A defect pair of Hf incorporated on the Y sublattice and an Y-site vacancy (HfY–VY) in cubic yttrium oxide (space group Ia3̄) (charge -1, spin 1/2, on the Y site with 6 O at a mean 2.28 Å and the Y site with 6 O at a mean 2.28 Å, about C1 symmetry, nucleus: Y with 6 O at 2.11 to 2.40 Å, 2.4 Å from the atom with the most spin) was studied in HSE06 hybrid DFT (remark: this charge is never the stable one; the isotropic part lacks core polarization), where its isotropic ⁸⁹Y hyperfine coupling a equals 5.27 MHz and its axial ⁸⁹Y hyperfine coupling b (A∥ = a + 2b) equals -0.68 MHz.